crystal	symmetry	case	theory	remark	result
SrLaZn$_{3}$In	P3m1, No. 156	-	HSE06	-	near-Fermi-level density of states (DOS, window half-width ≈ 0.2 eV) 0.482 states/eV per atom; G$_{VRH}$ 25.09 GPa; isotropic Young's modulus in the Voigt–Reuss–Hill (VRH) scheme 62.61 GPa; second-order elastic constant C$_{11}$ 95.48 GPa; second-order elastic constant C$_{12}$ 23.26 GPa; second-order elastic constant C$_{13}$ 23.58 GPa
Au$_{5}$InSb	P4/mmm, No. 123	at the lattice parameters of Pd$_{5}$InSb	r²SCAN	-	near-Fermi-level density of states (DOS, window half-width ≈ 0.2 eV) 0.274 states/eV per atom
RuCuGa$_{2}$	P4/mmm, No. 123	-	LDA (VWN)	-	near-Fermi-level density of states (DOS, window half-width ≈ 0.2 eV) 0.501 states/eV per atom
W$_{4}$V$_{2}$CN	P$\bar{3}$m1, No. 164	-	revTPSS	-	near-Fermi-level density of states (DOS, window half-width ≈ 0.2 eV) 0.778 states/eV per atom
Sc$_{2}$CrS$_{4}$	C2/m, No. 12	-	PBEsol	-	near-Fermi-level density of states (DOS, window half-width ≈ 0.2 eV) 0.438 states/eV per atom; spin polarisation in the vicinity of the Fermi level 28.10 %; G$_{VRH}$ 46.90 GPa; isotropic Young's modulus in the Voigt–Reuss–Hill (VRH) scheme 109.7 GPa; highest spin moment of any atom 2.591 μB; isotropic Poisson ratio (VRH) 0.169
IrCu8	I4/mmm	+1.5% uniaxial strain along [110], other dimensions held	PBEsol	-	near-Fermi-level density of states (DOS, window half-width ≈ 0.2 eV) 0.480 states/eV per atom; energy relative to the unstrained structure 1.880 meV/atom; uniaxial stress (+ tensile, − compressive) 3.278 GPa
LuZrF$_{6}$	Fm$\bar{3}$m, No. 225	-	PBEsol	-	near-Fermi-level density of states (DOS, window half-width ≈ 0.2 eV) 1.008 states/eV per atom; second-order elastic constant C$_{11}$ 236.2 GPa; second-order elastic constant C$_{12}$ 12.36 GPa; second-order elastic constant C$_{44}$ -1.25 GPa; G$_{VRH}$ 26.65 GPa; isotropic Young's modulus in the Voigt–Reuss–Hill (VRH) scheme 72.55 GPa
BaCa$_{3}$Zn$_{2}$	P4mm, No. 99	-	PBEsol	doubtful	near-Fermi-level density of states (DOS, window half-width ≈ 0.2 eV) 0.852 states/eV per atom
WTi3N4	Pmm2	-	r²SCAN	-	near-Fermi-level density of states (DOS, window half-width ≈ 0.2 eV) 0.202 states/eV per atom; spin polarisation in the vicinity of the Fermi level -63.20 %; highest spin moment of any atom 0.537 μB
Zr2TiVN4	P3m1	-	LDA	-	near-Fermi-level density of states (DOS, window half-width ≈ 0.2 eV) 0.526 states/eV per atom
TiZr$_{2}$MoN$_{4}$	P3m1, No. 156	-	HSE06	-	near-Fermi-level density of states (DOS, window half-width ≈ 0.2 eV) 0.238 states/eV per atom; spin polarisation in the vicinity of the Fermi level -4.15 %; highest spin moment of any atom 0.466 μB
Zr$_{2}$Ru$_{3}$In	P4/mmm, No. 123	at the lattice parameters of Ta$_{2}$Ru$_{3}$In	PBEsol	-	near-Fermi-level density of states (DOS, window half-width ≈ 0.2 eV) 0.358 states/eV per atom; direction-averaged Drude plasma frequency 4.852 eV; free-carrier plasma energy in the ab plane 4.890 eV; ħω_p,c 4.775 eV; ⟨ρλ⟩ (orientational average) 14.19 10⁻¹⁶ Ω m²; resistivity–mean free path product in the basal plane 14.55 10⁻¹⁶ Ω m²
hafnium monosilicide	P6$_{3}$/mmc, No. 194	-	r2SCAN-L	-	near-Fermi-level density of states (DOS, window half-width ≈ 0.2 eV) 0.167 states/eV per atom
Co$_{2}$GaAl	P4/mmm, No. 123	-	PBEsol	-	near-Fermi-level density of states (DOS, window half-width ≈ 0.2 eV) 0.587 states/eV per atom; mean carrier speed at the Fermi energy 2.490 10⁵ m/s; G$_{VRH}$ 97.42 GPa; isotropic Young's modulus in the Voigt–Reuss–Hill (VRH) scheme 251.2 GPa; second-order elastic constant C$_{11}$ 271.5 GPa; second-order elastic constant C$_{12}$ 164.5 GPa
ZrTa$_{2}$C	Cmmm, No. 65	-	LDA	-	near-Fermi-level density of states (DOS, window half-width ≈ 0.2 eV) 0.549 states/eV per atom; mean carrier speed at the Fermi energy 3.614 10⁵ m/s
Zr$_{4}$AuZn$_{3}$	P4/mmm, No. 123	-	LDA (VWN)	-	near-Fermi-level density of states (DOS, window half-width ≈ 0.2 eV) 0.660 states/eV per atom
Ir3Ru	Pm-3m	-	PBEsol	-	near-Fermi-level density of states (DOS, window half-width ≈ 0.2 eV) 0.906 states/eV per atom; direction-averaged Drude plasma frequency 10.09 eV; ⟨ρλ⟩ (orientational average) 3.918 10⁻¹⁶ Ω m²
Pt$_{3}$SSe$_{2}$Te$_{3}$	P3m1, No. 156	-	LDA (VWN)	doubtful	near-Fermi-level density of states (DOS, window half-width ≈ 0.2 eV) 0.366 states/eV per atom
CGe$_{2}$Si$_{5}$	P3m1, No. 156	[11$\bar{2}$0], [1$\bar{1}$00] shear strain component = +0.75%	PBEsol	-	near-Fermi-level density of states (DOS, window half-width ≈ 0.2 eV) 0.095 states/eV per atom; energy relative to the unstrained structure 0.162 meV/atom; shear stress 0.397 GPa
CaLaCu	Cmcm, No. 63	at the lattice parameters of CaLaNi	PBEsol	-	near-Fermi-level density of states (DOS, window half-width ≈ 0.2 eV) 1.199 states/eV per atom
NbAlC	P4/nmm, No. 129	-	r²SCAN	-	near-Fermi-level density of states (DOS, window half-width ≈ 0.2 eV) 0.439 states/eV per atom; direction-averaged Drude plasma frequency 6.151 eV; free-carrier plasma energy in the ab plane 6.740 eV; ħω_p,c 4.758 eV; ⟨ρλ⟩ (orientational average) 9.313 10⁻¹⁶ Ω m²; resistivity–mean free path product in the basal plane 7.922 10⁻¹⁶ Ω m²
Sc$_{3}$SiC	Pm$\bar{3}$m, No. 221	-	WC	-	near-Fermi-level density of states (DOS, window half-width ≈ 0.2 eV) 0.453 states/eV per atom
CaLaIrGa	Amm2, No. 38	-	r²SCAN	-	near-Fermi-level density of states (DOS, window half-width ≈ 0.2 eV) 0.646 states/eV per atom; mean carrier speed at the Fermi energy 3.495 10⁵ m/s; direction-averaged Drude plasma frequency 3.148 eV; ⟨ρλ⟩ (orientational average) 20.95 10⁻¹⁶ Ω m²
AuAsTe$_{4}$	C2/m, No. 12	ε_[100] = -1.5%, uniaxial	HSE06	-	near-Fermi-level density of states (DOS, window half-width ≈ 0.2 eV) 0.448 states/eV per atom